Task: estimate the HSE06 result for V_As defect in the interface region of Al2O3 on In0.5Ga0.5As(110) (IF 1, upper (110) In0.5Ga0.5As face against Al2O3, depth 3.1 Å in In0.5Ga0.5As, NN: 2 Ga, 2 In) (remark: one site in one model; shallow levels aren't counted; includes a wider rearrangement of the stack).
Answer: stable charge state q at EF = EV (In0.5Ga0.5As) 1 e and q(EF = E_CBM), In0.5Ga0.5As 0.00 e